First-principles data

transition-state theory on rev-vdW-DF2//r2SCAN+rVV10 predicts that the reaction MoCl5 → MoCl4* + Cl* at a full inhibitor layer of N,N-dimethylaniline (bound by PhNMe2 → C8H10N* + ½ H2; 2.0 per nm²), less one molecule per cell, on bare molybdenum(110) (in-plane cell area 1.54 nm², pressure of the gas 10 Pa) (remark: not checked against measurements; an upper limit; with estimated vibrations) has a log10 γ (γ = reaction probability per collision) at 400 °C of 0.0.

r2SCAN+rVV10 gives the reaction Si-N + NH3 → Si-NH2 + H-N of one molecule with one Si-N bond in amorphous hydrogenated silicon carbonitride (a-SiCN:H) containing 39 at.% hydrogen (Si36N22C28H54 model) (at one 1.77 Å bond picked for a low transition state, with the attacked Si bonded to 2 N and 2 C, and the leaving N to 1 H and 2 Si at angles of 116° and 118° to the bond, in the product) (remark: the glass is a bond-switching model) a distance between the attacked Si and the leaving N of 2.28 angstrom, a r(Si_attacked–N_molecule) of 1.74 angstrom, a distance between the attacking molecule's nitrogen and the transferring hydrogen of 2.51 angstrom and a distance between the leaving-group nitrogen and the transferring hydrogen of 1.02 angstrom.

CCSD(T)//ωB97X-D3(BJ) gives the gas-phase ion-pair formation e⁻ + HfCpH → HfH⁺ + Cp⁻ + e⁻ (remark: not checked against measurements; a ground state's spin is unsure; a structure keeps a stray imaginary mode) a thermodynamic threshold energy at 0 K of 9.55 eV.

transition-state theory on optB88-vdW//r2SCAN+rVV10 gives (cyclopentadienyl)tris(dimethylamido)hafnium adsorbed on a full inhibitor layer of methanesulfonic acid (bound by MeSO3H → CH3SO3* + ½ H2; 5.4 per nm²), less one molecule per cell, on bare copper(111) (in-plane cell area 1.48 nm², pressure of the gas 10 Pa) (remark: not checked against measurements; the reference layer relaxed to a lower form; with estimated vibrations) a log10 of the equilibrium fractional coverage by the intact molecule at 250 °C, ignoring reactions of -6.0.